DFT results

With MACE-MPA-0 (machine-learned potential), we obtain for a neutral O interstitial (O$_\text{i}$) in ordered Ba$_{0.5}$Sr$_{0.5}$TiO$_3$ in Amm2, orthorhombic (30-atom cell, chemical potentials of the pure elements) a ΔE$_f$ of 1.64 eV.
With GGA-PBEsol, we obtain for a neutral Hf vacancy (VHf) in HfC in I4/mmm, tetragonal (32-atom supercell at +0.5% equibiaxial strain parallel to (001), Hf-rich growth conditions) a ΔE$_f$ of 9.54 eV.
Calculations on a neutral Au vacancy (VAu) (next to 2 As and 1 P) in ordered Sr$_2$Au$_2$As$_{0.5}$P$_{0.5}$Bi in Imm2, orthorhombic (24-atom cell, chemical potentials of the pure elements) with GGA-PBE (remark: doubtful) yield a ΔE$_f$ of 0.65 eV.
Calculations on a neutral Li interstitial in YSc5N6 in P-3m1 (36-atom cell, from the pure elements) with r²SCAN yield a ΔE$_f$ of 2.32 eV.
With rev-vdW-DF2, we obtain for neutral H at an interstitial site (H$_\text{i}$) in TaWSe$_4$ in P$\bar{3}$m1, trigonal (36-atom cell, chemical potentials of the pure elements) (remark: doubtful: the cell's symmetry or starting geometry may have kept it from a lower structure) a ΔE$_f$ of 0.89 eV.
With GGA-PBE, we obtain for a neutral Ge vacancy (site 2 of 5) in SnGe5Si2 in R3m (32-atom cell, from the pure elements) a ΔE$_f$ of 2.23 eV.
With MACE-MPA-0 (machine-learned potential), we obtain for a neutral Te vacancy (VTe) in CdTe (32-site supercell, μ_Te at the Te-rich limit) a ΔE$_f$ of 2.52 eV.
Calculations on a neutral N vacancy (VN) in Zr$_2$N$_2$S in P6$_3$/mmc, hexagonal (30-atom cell, chemical potentials of the pure elements) with MACE-MPA-0 (machine-learned potential) yield a ΔE$_f$ of 3.14 eV.
Calculations on a neutral Sb vacancy (site 1 of 2) in SnGeSb2Te5 in Cm (36-atom cell, from the pure elements) with DFT-LDA (remark: doubtful: it includes the strain energy of another functional's geometry) yield a ΔE$_f$ of 1.32 eV.
With GGA-PBEsol, we obtain for a neutral Ag vacancy in AgTaS3 in Cmcm (30-atom cell, from the pure elements) a ΔE$_f$ of 0.53 eV.
Calculations on a neutral Ga vacancy (VGa) in ordered In$_{0.5}$Ga$_{0.5}$Se in P$\bar{3}$m1, trigonal (32-atom cell, chemical potentials of the pure elements) with r²SCAN+D3(BJ) yield a ΔE$_f$ of 2.55 eV.
With r²SCAN, we obtain for a neutral As interstitial (As$_\text{i}$) in GaAs in I$\bar{4}$m2, tetragonal (32-atom supercell at -3% equibiaxial strain parallel to (001), As-rich growth conditions) (remark: doubtful: it includes the strain energy of another functional's geometry) a ΔE$_f$ of 4.36 eV.
Calculations on a neutral missing Na atom in Na2ThF6 in P-62m (supercell size: 27 atoms, reference: pure elements) with MACE-MPA-0 (machine-learned potential) yield a ΔE$_f$ of 5.19 eV.
With GGA-PBE, we obtain for a neutral As vacancy (VAs) (site 3 of 3) in Al$_6$PAs$_3$Sb$_2$ in Cm, monoclinic (36-atom cell, chemical potentials of the pure elements) a ΔE$_f$ of 3.97 eV.
With PET-OMat-S (machine-learned potential), we obtain for a neutral N vacancy (VN) in TiN in P6$_3$/mmc, hexagonal (48-site supercell, μ_N at the N-rich limit) a ΔE$_f$ of 2.82 eV.
With GGA-PBEsol, we obtain for a neutral missing Rb atom in KRb2Au3Sb2 in R-3m (supercell size: 32 atoms, reference: pure elements) (remark: doubtful) a ΔE$_f$ of 1.59 eV.